{"compound": "Cs₂TlCrF₆", "space_group": "Fm3̄m, cubic", "method": "r2SCAN+U", "calculated least direct gap [eV]": 3.95}